Calculated properties

* MnCo2Ga4 [P4/mmm]: r²SCAN, for the best-conducting or the mean polarisation (remark: above a zero of ε1 at 0.32 eV that is too damped to count) energy of the lowest plasmon for the best-conducting or the mean polarisation 16.31 eV
* ZrSnO4 [P2/c], temperature: 300, grain: 20: Boltzmann equation in PET-MAD, on a structure that the potential relaxed and DFT didn't share of the lattice thermal conductivity that is tunnelling between modes at 300 K by the Boltzmann equation in a learned potential 3.17 %, share of the heat-carrying phonons' scattering that is by four-phonon collisions at 300 K by the Boltzmann equation in a learned potential 2.5 %, free path beyond which half of the heat is carried at 300 K by the Boltzmann equation in a learned potential 40.4 nm, lattice thermal conductivity along a at 300 K by the Boltzmann equation in a learned potential 13.15 W/(m K), lattice thermal conductivity along b at 300 K by the Boltzmann equation in a learned potential 9.27 W/(m K), lattice thermal conductivity along c at 300 K by the Boltzmann equation in a learned potential 13.23 W/(m K)
* Mg2SeS [P-4m2], temperature: 300: Boltzmann equation in r²SCAN mean lattice thermal conductivity at 300 K by the Boltzmann equation in r2SCAN 20.85 W/(m K), lattice thermal conductivity in r2SCAN at 300 K in the worst direction 17.8 W/(m K), ratio of the best direction's lattice thermal conductivity to the worst's at 300 K by the Boltzmann equation in r2SCAN 1.26, mean width of the phonons, as a share of their frequency, at 300 K by the Boltzmann equation in r2SCAN 0.70 %, share of the lattice thermal conductivity that is tunnelling between modes at 300 K by the Boltzmann equation in r2SCAN 0.33 %
* La2SiP2O2 [Ibam]: DFT-r2SCAN calculated band gap 1.1 eV
* Ca3MgB8O16 [P21]: DFT-r2SCAN volume 10 Å³/atom
* Li2ZnNi2TiO6 [C2/m]: harmonic phonons (r²SCAN, with PBEsol+U's Born charges) lowest optical phonon at Γ (negative if imaginary) by r2SCAN 109 cm⁻¹, highest phonon at Γ without the LO shift by r2SCAN 623 cm⁻¹, lowest phonon among the waves that double the cell (negative if imaginary) by r2SCAN 91 cm⁻¹, most imaginary phonon (negative, or 0 if there is none) by r2SCAN 0 cm⁻¹, top of the phonon spectrum by r2SCAN 691 cm⁻¹, mean phonon frequency by r2SCAN 343 cm⁻¹
* CuHg2GaTe4 [P-42m]: r²SCAN+rVV10 formation energy -0.2 eV/atom
* U2Re2C3 [C2/m]: DFT-r2SCAN density 15.10 g/cm³, energy above competing phases -37 meV/atom, cohesive energy 7.27 eV/atom, states at Fermi level 0.46 per eV per atom